Relaxed structures from a DFT study of Te on As's site at the perfect screw dislocation in GaAs (F-43m)

They can include metastable forms and reference structures, such as a clean host or a free molecule. Learned potentials proposed many of the starting structures, and made any amorphous part.

The defect in the dipole's cell (As287Ga288Te, charge +1), relaxed in r2SCAN:
576
Lattice="21.2493 -19.6576 2.0034 20.655 19.6576 -2.0062 0 0 16.0337" pbc="T T T"
Ga 30.098 10.242 -0.967
Ga 13.84 6.884 -0.676
As 13.844 9.338 -0.746
As 27.77 9.473 -0.75
As 25.457 6.184 -0.559
Ga 16.157 10.17 -0.596
Ga 23.121 10.263 -0.565
As 16.157 12.625 -0.56
Ga 25.428 13.561 -0.591
As 18.51 6.121 -0.505
Ga 20.818 6.965 -0.486
As 20.809 9.42 -0.529
As 23.113 12.719 -0.506
Ga 18.463 13.472 -0.474
Ga 18.538 3.67 -0.36
As 18.442 15.927 -0.327
Ga 20.741 16.783 -0.297
Ga 40.737 0.401 0.022
As 20.664 19.232 -0.033
Ga 5.792 0.484 0.111
Ga 29.991 0.538 0.334
As 25.699 -3.657 0.388
Ga 14.123 -2.954 0.381
As 5.691 2.923 0.384
Ga 35.978 3.627 0.437
Ga 28.01 -2.812 0.473
Ga 8.007 3.695 0.62
As 11.854 -3.881 0.693
As 33.676 2.722 0.654
As 8.011 6.161 0.734
As 30.404 -6.949 0.838
Ga 11.81 -6.295 0.773
Ga 31.258 7.005 0.952
As 10.336 9.398 0.983
As 31.282 9.448 1
As 9.458 -6.963 1.121
Ga 10.331 6.936 1.063
Ga 32.711 -6.154 1.198
As 28.924 6.266 1.234
Ga 12.667 10.168 1.209
As 32.696 -3.666 1.292
As 12.728 2.782 1.33
Ga 28.895 3.846 1.338
Ga 26.609 10.287 1.299
As 15.018 6.088 1.374
As 17.326 9.373 1.425
As 24.292 9.457 1.423
As 26.614 12.746 1.366
Ga 14.981 13.444 1.425
Ga 7.041 -2.765 1.528
Ga 15.031 3.63 1.52
As 21.987 6.156 1.527
Ga 17.332 6.918 1.476
Ga 24.295 7.002 1.454
Ga 19.636 10.215 1.476
As 19.626 12.671 1.525
Ga 21.935 13.515 1.523
As 4.74 -3.638 1.585
Ga 35.028 -2.932 1.578
As 26.63 2.906 1.593
As 10.713 -0.568 1.659
As 19.708 2.85 1.681
Ga 22.008 3.701 1.666
As 21.901 15.967 1.679
As 34.888 -0.481 1.893
Ga 12.947 0.368 1.917
Ga 26.597 0.435 1.901
As 17.503 -0.453 2.023
As 24.333 -0.399 1.983
Ga 2.287 0.44 2.002
Ga 19.795 0.403 1.969
Ga 37.218 0.375 1.999
As 6.959 -0.331 2.094
As 20.022 -16.808 2.298
Ga 22.323 -15.95 2.309
As 22.195 -3.692 2.288
Ga 17.571 -2.903 2.275
Ga 24.495 -2.838 2.325
As 22.289 -13.497 2.444
As 19.923 -6.987 2.442
Ga 22.233 -6.144 2.446
As 15.27 -3.75 2.403
As 37.169 2.816 2.382
Ga 4.54 3.732 2.407
Ga 17.637 -12.737 2.492
Ga 24.601 -12.66 2.517
As 17.622 -10.281 2.543
As 24.596 -10.203 2.547
Ga 19.938 -9.441 2.491
Ga 15.281 -6.201 2.539
As 15.315 -13.575 2.601
As 26.911 -6.906 2.606
As 29.265 -3.63 2.611
Ga 10.612 -2.912 2.612
Ga 26.909 -9.362 2.68
As 9.179 3.012 2.721
Ga 12.966 -9.467 2.765
As 12.97 -7.021 2.775
Ga 29.241 -6.102 2.785
Ga 32.459 3.65 2.786
Ga 30.014 0.608 2.935
As 32.469 6.115 2.851
Ga 9.078 0.608 3.067
As 11.524 6.105 3.136
Ga 30.099 10.27 3.057
As 33.92 -7.037 3.196
Ga 8.285 -6.094 3.191
Ga 11.527 3.638 3.23
As 30.112 3.014 3.267
Ga 13.842 6.913 3.336
Ga 27.765 7.025 3.292
As 13.832 9.375 3.266
As 27.775 9.477 3.279
As 8.314 -3.625 3.363
Ga 31.56 -2.923 3.356
Ga 16.153 10.183 3.409
Ga 23.117 10.255 3.444
As 16.147 12.639 3.44
Ga 25.424 13.553 3.411
As 18.502 6.11 3.504
As 25.456 6.193 3.455
Ga 20.812 6.957 3.521
As 20.806 9.413 3.478
As 23.112 12.71 3.5
Ga 18.456 13.48 3.534
As 36.222 -3.756 3.561
Ga 3.546 -2.832 3.648
As 16.217 2.808 3.584
Ga 18.526 3.655 3.649
Ga 25.466 3.739 3.578
Ga 38.523 -2.907 3.691
As 23.171 2.888 3.694
As 18.429 15.937 3.68
Ga 20.731 16.79 3.715
As 38.456 -0.454 3.94
As 27.899 -0.338 3.882
As 3.39 -0.394 3.988
As 20.956 -0.425 3.998
Ga 16.264 0.371 3.967
Ga 23.231 0.439 3.969
Ga 33.895 0.369 4.047
Ga 40.751 0.404 3.997
As 20.642 19.24 3.987
As 13.937 -0.483 4.069
Ga 5.657 0.441 4.074
As 23.487 -16.77 4.288
Ga 18.831 -15.995 4.326
As 18.737 -3.727 4.293
Ga 21.036 -2.873 4.263
As 31.666 -0.574 4.311
Ga 18.763 -6.179 4.44
As 25.688 -3.641 4.392
Ga 14.079 -2.925 4.389
Ga 27.989 -2.775 4.447
As 5.715 2.908 4.393
As 18.805 -13.54 4.474
As 25.765 -13.473 4.528
Ga 21.119 -12.695 4.457
As 21.107 -10.239 4.498
Ga 23.423 -9.399 4.534
As 16.453 -7.02 4.528
As 23.411 -6.942 4.475
Ga 35.985 3.64 4.453
Ga 16.459 -9.472 4.565
Ga 25.726 -6.101 4.565
Ga 14.14 -12.752 4.651
Ga 28.078 -12.655 4.699
As 14.145 -10.304 4.716
As 28.077 -10.203 4.706
As 11.744 -3.659 4.679
As 33.682 2.783 4.659
Ga 8.003 3.833 4.68
Ga 11.758 -6.141 4.776
As 7.99 6.254 4.757
Ga 30.403 -9.428 4.936
As 30.411 -6.972 4.852
Ga 31.271 6.952 4.919
As 10.34 9.409 4.993
As 31.283 9.41 4.992
As 9.447 -6.93 5.145
Ga 10.336 6.951 5.07
Ga 32.763 -6.306 5.196
As 28.953 6.17 5.247
As 32.804 -3.889 5.274
Ga 12.666 10.176 5.252
Ga 26.595 10.298 5.306
As 12.721 2.733 5.368
Ga 28.939 3.706 5.363
As 15.012 6.07 5.378
As 17.323 9.372 5.427
As 24.286 9.454 5.435
As 26.596 12.748 5.38
Ga 14.985 13.429 5.443
Ga 7.06 -2.807 5.502
Ga 15.028 3.606 5.536
As 21.98 6.158 5.536
Ga 17.327 6.913 5.483
Ga 24.287 6.998 5.465
Ga 19.636 10.215 5.481
As 19.63 12.673 5.527
Ga 21.941 13.519 5.527
As 4.746 -3.653 5.585
Ga 35.073 -2.965 5.58
As 26.63 2.926 5.593
Ga 9.042 0.555 5.673
As 19.704 2.849 5.687
Ga 22.001 3.705 5.673
As 21.913 15.976 5.679
As 35.143 -0.51 5.918
Ga 19.777 0.4 5.947
Ga 26.73 0.486 5.862
As 17.497 -0.462 5.971
As 6.833 -0.388 6.024
As 24.431 -0.381 5.987
Ga 2.283 0.44 6.046
Ga 37.383 0.377 6.01
Ga 12.852 0.328 6.133
As 20.01 -16.807 6.292
Ga 22.315 -15.958 6.308
As 22.208 -3.683 6.304
Ga 17.561 -2.909 6.269
Ga 24.51 -2.824 6.342
As 22.29 -13.503 6.449
As 15.262 -3.76 6.384
As 37.199 2.812 6.381
Ga 4.539 3.731 6.386
Ga 17.633 -12.728 6.502
Ga 24.602 -12.662 6.526
Ga 19.94 -9.435 6.503
As 19.929 -6.98 6.455
Ga 15.277 -6.212 6.533
Ga 22.24 -6.138 6.457
As 15.317 -13.563 6.612
As 17.625 -10.274 6.556
As 24.59 -10.209 6.554
As 26.899 -6.931 6.608
As 29.221 -3.659 6.587
Ga 12.957 -9.475 6.735
Ga 26.909 -9.389 6.681
As 12.958 -7.023 6.721
As 9.173 2.868 6.654
Ga 29.219 -6.118 6.781
Ga 10.61 -3.013 6.827
Ga 32.425 3.652 6.776
As 31.636 -0.602 6.894
As 32.457 6.114 6.857
Ga 30.098 10.244 7.05
As 10.697 -0.589 7.084
As 11.509 6.099 7.139
Ga 8.262 -6.097 7.216
Ga 31.558 -3.031 7.159
Ga 11.482 3.637 7.206
As 33.914 -7.028 7.266
As 30.118 2.879 7.34
Ga 13.84 6.884 7.341
Ga 27.762 7.028 7.257
As 13.844 9.338 7.271
As 27.77 9.472 7.267
As 8.27 -3.643 7.406
Ga 16.156 10.171 7.419
Ga 25.426 13.563 7.428
As 18.509 6.122 7.513
As 25.459 6.186 7.458
Ga 20.816 6.966 7.532
As 20.808 9.421 7.489
Ga 23.119 10.264 7.453
As 16.155 12.627 7.452
As 23.112 12.721 7.512
Ga 18.463 13.47 7.542
As 36.225 -3.776 7.585
Ga 3.562 -2.824 7.649
As 16.24 2.814 7.601
Ga 25.467 3.732 7.602
Ga 38.521 -2.915 7.713
As 23.167 2.888 7.695
Ga 18.537 3.67 7.658
As 18.443 15.926 7.687
Ga 20.743 16.783 7.719
Ga 33.786 0.312 7.826
Ga 23.224 0.438 7.942
As 38.464 -0.464 8.004
As 3.488 -0.38 8.001
As 20.931 -0.42 7.991
As 27.777 -0.391 7.961
Ga 16.428 0.379 7.971
Ga 40.746 0.401 8.034
As 20.668 19.233 7.982
As 14.187 -0.505 8.057
Ga 5.793 0.485 8.127
As 23.482 -16.767 8.294
Ga 18.845 -15.985 8.333
As 18.722 -3.72 8.298
Ga 21.023 -2.868 8.267
Ga 29.982 0.559 8.291
Ga 18.753 -6.174 8.447
As 25.697 -3.658 8.404
Ga 14.123 -2.954 8.398
As 5.691 2.924 8.4
Ga 35.987 3.624 8.433
As 18.813 -13.535 8.477
As 25.768 -13.472 8.538
Ga 21.125 -12.693 8.461
As 21.11 -10.24 8.505
Ga 23.424 -9.402 8.543
As 16.441 -7.013 8.538
As 23.411 -6.947 8.485
Ga 28.009 -2.814 8.485
Ga 16.448 -9.468 8.573
Ga 25.726 -6.113 8.572
As 33.678 2.729 8.598
Ga 8.007 3.695 8.636
Ga 14.128 -12.738 8.65
Ga 28.075 -12.634 8.743
As 14.125 -10.278 8.721
As 28.078 -10.184 8.731
As 11.853 -3.881 8.711
Ga 11.809 -6.294 8.791
As 8.011 6.16 8.75
Ga 30.411 -9.418 8.948
As 30.403 -6.953 8.854
Ga 31.276 6.973 8.921
As 10.336 9.396 9.001
As 31.288 9.425 9.003
As 9.457 -6.962 9.14
Ga 10.331 6.935 9.08
Ga 32.711 -6.16 9.214
As 28.935 6.259 9.239
Ga 12.666 10.166 9.227
As 32.697 -3.673 9.305
As 12.727 2.782 9.347
Ga 28.923 3.838 9.306
Ga 26.609 10.286 9.313
As 15.017 6.088 9.392
As 17.324 9.375 9.442
As 24.292 9.458 9.44
As 26.613 12.746 9.383
Ga 14.982 13.436 9.443
Ga 7.04 -2.763 9.546
Ga 15.03 3.631 9.538
As 21.987 6.157 9.544
Ga 17.331 6.919 9.493
Ga 24.295 7.003 9.469
Ga 19.635 10.216 9.493
As 19.625 12.671 9.542
Ga 21.933 13.515 9.54
As 4.739 -3.636 9.603
Ga 35.04 -2.97 9.576
As 26.647 2.906 9.594
As 10.713 -0.568 9.677
As 19.708 2.85 9.699
Ga 22.007 3.701 9.684
As 21.9 15.968 9.697
As 34.928 -0.52 9.853
Ga 12.947 0.368 9.935
Ga 26.602 0.437 9.914
As 17.503 -0.454 10.041
As 24.337 -0.397 10
Ga 2.291 0.44 10.018
Ga 19.795 0.403 9.987
Ga 37.249 0.361 10.011
As 6.958 -0.33 10.112
As 20.027 -16.805 10.295
Ga 22.327 -15.949 10.318
As 22.196 -3.692 10.304
Ga 17.571 -2.904 10.291
Ga 24.496 -2.837 10.342
As 15.27 -3.751 10.42
As 37.212 2.811 10.361
Ga 4.541 3.732 10.422
As 22.29 -13.496 10.458
Ga 17.636 -12.737 10.504
Ga 24.602 -12.66 10.533
Ga 19.938 -9.441 10.507
As 19.923 -6.987 10.458
Ga 22.234 -6.144 10.462
As 15.315 -13.576 10.6
As 17.622 -10.281 10.558
As 24.595 -10.203 10.563
As 26.909 -6.909 10.622
Ga 15.281 -6.203 10.555
As 29.259 -3.64 10.625
Ga 10.612 -2.912 10.63
Ga 32.392 3.678 10.618
Ga 26.908 -9.364 10.696
As 9.177 3.012 10.739
Ga 12.965 -9.471 10.775
As 12.969 -7.024 10.791
Ga 29.239 -6.11 10.801
Ga 30.023 0.597 10.891
As 32.476 6.121 10.853
Ga 9.077 0.608 11.085
Ga 30.104 10.258 11.059
As 33.919 -7.039 11.215
Ga 8.285 -6.094 11.208
Ga 11.526 3.638 11.247
As 11.524 6.105 11.153
As 30.104 3.002 11.262
Ga 27.768 7.02 11.293
As 13.832 9.375 11.284
As 27.778 9.472 11.291
As 8.314 -3.625 11.381
Ga 31.552 -2.945 11.37
Ga 13.841 6.913 11.353
Ga 16.152 10.183 11.428
Ga 25.424 13.552 11.427
As 18.502 6.111 11.521
As 25.46 6.191 11.467
Ga 20.812 6.958 11.537
As 20.806 9.413 11.495
Ga 23.117 10.255 11.46
As 16.145 12.64 11.463
As 23.111 12.71 11.517
As 36.224 -3.765 11.578
As 16.217 2.808 11.602
Ga 25.478 3.738 11.583
Ga 18.455 13.479 11.553
Ga 38.526 -2.918 11.708
Ga 3.545 -2.831 11.666
As 23.18 2.889 11.707
Ga 18.526 3.655 11.667
As 18.427 15.936 11.701
Ga 20.729 16.79 11.733
As 27.914 -0.336 11.891
As 38.468 -0.462 11.958
As 3.388 -0.393 12.007
As 20.96 -0.423 12.015
Ga 33.922 0.13 12.006
Ga 16.264 0.37 11.984
Ga 23.236 0.44 11.986
Ga 40.761 0.403 12.014
As 20.64 19.239 12.01
As 13.937 -0.484 12.086
Ga 5.656 0.441 12.092
As 23.487 -16.769 12.301
Ga 18.867 -15.989 12.329
As 18.738 -3.726 12.31
Ga 21.038 -2.872 12.28
As 31.636 -0.593 12.321
As 25.691 -3.639 12.408
Ga 14.079 -2.927 12.405
As 5.713 2.908 12.411
Ga 36.184 3.694 12.443
As 18.811 -13.536 12.486
As 25.765 -13.473 12.544
Ga 21.125 -12.691 12.472
As 21.11 -10.236 12.514
As 16.454 -7.02 12.544
As 23.413 -6.94 12.491
Ga 18.764 -6.178 12.456
Ga 27.993 -2.773 12.463
Ga 14.153 -12.755 12.645
Ga 16.461 -9.472 12.579
Ga 23.425 -9.397 12.551
Ga 25.728 -6.099 12.582
Ga 28.079 -12.656 12.716
As 14.146 -10.307 12.729
As 28.077 -10.204 12.723
As 11.744 -3.661 12.696
Te 33.681 2.767 12.708
Ga 8.001 3.833 12.697
Ga 11.758 -6.144 12.791
As 7.989 6.254 12.774
As 30.41 -6.973 12.87
Ga 31.258 6.951 12.925
Ga 30.403 -9.429 12.953
As 10.339 9.409 13.011
As 31.285 9.408 13.004
Ga 10.335 6.951 13.088
As 9.449 -6.94 13.156
Ga 32.762 -6.31 13.216
As 32.803 -3.892 13.296
As 28.947 6.175 13.262
Ga 12.666 10.176 13.27
Ga 26.597 10.295 13.319
As 12.721 2.732 13.385
Ga 28.94 3.718 13.369
As 15.012 6.07 13.395
As 17.323 9.372 13.445
As 24.288 9.452 13.45
As 26.598 12.745 13.394
Ga 7.06 -2.808 13.519
Ga 17.326 6.913 13.5
Ga 24.29 6.997 13.479
Ga 19.636 10.215 13.499
As 19.63 12.672 13.545
Ga 14.983 13.429 13.469
Ga 21.941 13.519 13.544
As 4.746 -3.653 13.602
Ga 35.083 -2.994 13.61
As 26.636 2.923 13.603
Ga 15.028 3.606 13.553
As 21.982 6.157 13.551
Ga 9.042 0.555 13.69
As 19.707 2.849 13.702
Ga 22.007 3.705 13.687
As 21.912 15.975 13.697
Ga 26.744 0.482 13.876
As 17.498 -0.462 13.987
As 35.152 -0.538 13.959
As 6.833 -0.388 14.042
As 24.441 -0.379 14.003
Ga 19.778 0.4 13.963
Ga 37.393 0.365 14.022
Ga 12.852 0.328 14.149
Ga 2.281 0.44 14.066
As 20.018 -16.808 14.309
Ga 22.321 -15.957 14.325
As 22.211 -3.679 14.32
Ga 17.561 -2.909 14.285
As 15.262 -3.761 14.4
Ga 24.514 -2.822 14.359
As 37.224 2.802 14.424
Ga 4.536 3.731 14.405
As 22.292 -13.502 14.466
Ga 17.656 -12.712 14.518
Ga 24.604 -12.661 14.543
Ga 19.948 -9.429 14.52
As 19.932 -6.976 14.472
Ga 15.278 -6.213 14.55
Ga 22.244 -6.134 14.474
As 15.332 -13.535 14.625
As 17.632 -10.263 14.572
As 24.592 -10.207 14.571
As 26.901 -6.929 14.625
As 29.222 -3.654 14.606
Ga 12.96 -9.478 14.749
Ga 26.911 -9.387 14.698
As 12.959 -7.026 14.738
As 9.172 2.868 14.67
Ga 29.22 -6.114 14.799
Ga 10.61 -3.014 14.843
As 31.637 -0.591 14.923
As 32.443 6.193 14.904
As 10.697 -0.59 15.1
Ga 32.269 3.789 15.103
Ga 8.264 -6.102 15.229
Ga 31.559 -3.024 15.18
Ga 11.481 3.636 15.222
As 11.509 6.098 15.156
As 33.913 -7.029 15.286
Ga 27.758 7.03 15.281
As 8.271 -3.647 15.42
As 30.037 2.869 15.395
As 36.221 -3.776 15.627
As 16.241 2.814 15.617
Ga 25.473 3.73 15.619
Ga 38.517 -2.914 15.734
Ga 3.561 -2.824 15.666
As 23.171 2.888 15.711
Ga 33.784 0.314 15.865
As 38.452 -0.463 16.031
As 3.487 -0.381 16.02
As 20.933 -0.419 16.007
As 27.782 -0.388 15.985
Ga 16.428 0.379 15.987
Ga 23.227 0.438 15.957
As 14.188 -0.506 16.073
As 23.479 -16.767 16.316
As 18.723 -3.719 16.315
Ga 21.024 -2.867 16.283
Ga 18.868 -15.987 16.361
As 18.816 -13.535 16.497
Ga 21.128 -12.692 16.48
As 21.112 -10.239 16.522
As 23.413 -6.946 16.502
Ga 18.755 -6.173 16.464
As 25.767 -13.471 16.556
Ga 16.453 -9.464 16.592
Ga 23.426 -9.401 16.561
As 16.442 -7.01 16.555
Ga 25.727 -6.111 16.59
Ga 14.146 -12.733 16.688
As 14.127 -10.275 16.739
As 28.078 -10.183 16.749
Ga 28.075 -12.632 16.761
Ga 30.411 -9.415 16.965
